First-principles data

Formula  Symmetry  System  Theory  Result
SrRaSTe  R3m  on the lattice of BaSrSTe  HSE06  C13 34.23 GPa; C33 68.13 GPa; C44 34.45 GPa; Poisson's ratio (Voigt–Reuss–Hill average) 0.275; polycrystalline longitudinal elastic wave velocity vl 3.676 km/s; isotropic aggregate VS 2.047 km/s
BiBa2H  P4/nmm  -  vdW-DF3-opt2  C13 11.63 GPa; C33 77.81 GPa; C44 14.83 GPa; Poisson's ratio (Voigt–Reuss–Hill average) 0.227; polycrystalline longitudinal elastic wave velocity vl 3.057 km/s; isotropic aggregate VS 1.817 km/s
Ga2BeSiN4  I-42m  -  r2SCAN  C13 157.8 GPa; C33 345.4 GPa; C44 190.8 GPa; Poisson's ratio (Voigt–Reuss–Hill average) 0.232; polycrystalline longitudinal elastic wave velocity vl 9.018 km/s; isotropic aggregate VS 5.327 km/s
TlHF2  R-3m  -  PBEsol  C13 23.19 GPa; C33 38.18 GPa; C44 2.20 GPa; Poisson's ratio (Voigt–Reuss–Hill average) 0.436; polycrystalline longitudinal elastic wave velocity vl 2.345 km/s
Sn3HfSSe7  P3m1  -  rVV10  C13 16.64 GPa; C33 34.92 GPa; C44 8.89 GPa; Poisson's ratio (Voigt–Reuss–Hill average) 0.274
GaMnSc  P4/nmm  -  LDA  C13 88.74 GPa; C33 171.6 GPa; C44 46.16 GPa; largest local magnetic moment (spin contribution) 1.855 Bohr magnetons; E_MCA (positive: easy axis, negative: easy plane) 0.073 meV/atom; MAE density (easy axis if positive) 0.745 MJ/m³
GaNaS2  I-42d  -  r2SCAN  C13 33.89 GPa; C33 33.27 GPa; C44 23.89 GPa; Poisson's ratio (Voigt–Reuss–Hill average) 0.356; polycrystalline longitudinal elastic wave velocity vl 4.402 km/s; isotropic aggregate VS 2.082 km/s
AlZn2Nb  P4/mmm  -  r2SCAN  C13 81.42 GPa; C33 237.0 GPa; C44 101.7 GPa; Poisson's ratio (Voigt–Reuss–Hill average) 0.225; polycrystalline longitudinal elastic wave velocity vl 6.113 km/s; isotropic aggregate VS 3.643 km/s
Nb2MnPd9  P4/mmm  -  r2SCAN  C13 148.8 GPa; C33 268.4 GPa; C44 105.7 GPa; largest local magnetic moment (spin contribution) 4.427 Bohr magnetons; Poisson's ratio (Voigt–Reuss–Hill average) 0.304; polycrystalline longitudinal elastic wave velocity vl 5.306 km/s
CdWN2  P63/mmc  on the lattice of ZnWN2  PBEsol  C13 341.5 GPa; C33 715.1 GPa; C44 153.2 GPa; Poisson's ratio (Voigt–Reuss–Hill average) 0.341; polycrystalline longitudinal elastic wave velocity vl 7.003 km/s; isotropic aggregate VS 3.437 km/s
AgCu2Au  P4/mmm  -  LDA  C13 163.1 GPa; C33 185.9 GPa; C44 82.12 GPa; Poisson's ratio (Voigt–Reuss–Hill average) 0.382; polycrystalline longitudinal elastic wave velocity vl 4.219 km/s; isotropic aggregate VS 1.845 km/s
Ga2Ni3IrMn2  P-4m2  -  LDA  C13 202.6 GPa; C33 270.8 GPa; C44 123.0 GPa; largest local magnetic moment (spin contribution) 3.012 Bohr magnetons; E_MCA (positive: easy axis, negative: easy plane) -0.036 meV/atom; MAE density (easy axis if positive) -0.492 MJ/m³
Hg2Zn5Te7  I-4m2  -  PBEsol  C13 39.25 GPa; C33 65.56 GPa; C44 27.46 GPa; Poisson's ratio (Voigt–Reuss–Hill average) 0.313; polycrystalline longitudinal elastic wave velocity vl 3.402 km/s; isotropic aggregate VS 1.776 km/s
RuN3O3Cl  P63mc  -  rVV10  C13 8.72 GPa; C33 26.79 GPa; C44 1.86 GPa; Poisson's ratio (Voigt–Reuss–Hill average) 0.365
GaIr2Fe4Si  P-4m2  -  r2SCAN  C13 198.5 GPa; C33 234.3 GPa; C44 127.7 GPa; largest local magnetic moment (spin contribution) 3.024 Bohr magnetons; Poisson's ratio (Voigt–Reuss–Hill average) 0.370; polycrystalline longitudinal elastic wave velocity vl 4.973 km/s
Pd3FePt4  P4/mmm  on the lattice of Mn3FePt4  PBEsol  C13 257.6 GPa; C33 339.3 GPa; C44 136.8 GPa; largest local magnetic moment (spin contribution) 2.933 Bohr magnetons; Poisson's ratio (Voigt–Reuss–Hill average) 0.375; polycrystalline longitudinal elastic wave velocity vl 4.609 km/s